{"compound": "V_Ga near the interface of an Al2O3 layer on the As-terminated In0.5Ga0.5As(001) surface", "system": "in In0.5Ga0.5As, 8.4 Å off interface 2, lower face (001) of In0.5Ga0.5As terminated by As against Al2O3, bonded to 4 As", "method": "HISS", "remark": "one site in one model; shallow levels aren't counted; the defect moves or rebonds away from this site", "stable charge with the Fermi level at the VBM of In0.5Ga0.5As [e]": 1, "stable charge with the Fermi level at the CBM of In0.5Ga0.5As [e]": -3}